At the PBEsol+SOC level, cubic Mo3V [Fm-3m, No. 225] (at the lattice parameters of NbMo3) shows a density of states within about 0.2 eV of the Fermi energy of 0.561 states/eV per atom and a Fermi velocity averaged over the Fermi surface of 5.979 10⁵ m/s. At the DFT-PBEsol level, SrAuPtSi2 [I-4m2] (on the lattice of SrAuCuSi2) shows a density of states within about 0.2 eV of the Fermi energy of 0.480 states/eV per atom, a directionally averaged bare plasma frequency of 5.159 eV, an unscreened plasma energy in the basal plane of 5.174 eV, an intraband plasma energy for polarisation parallel to the c axis of 5.129 eV, a ρ × λ (directional average) of 13.13 10⁻¹⁶ Ω m² and an in-plane ρλ product of 13.02 10⁻¹⁶ Ω m².